{"formula": "Cd2HfZrO6", "sg": "R3", "xc": "PBE", "remark": "doubtful: it includes the strain energy of another functional's geometry", "energy of mixing from CdZrO3 and CdHfO3 in the R3c structure [meV/atom]": 0.182}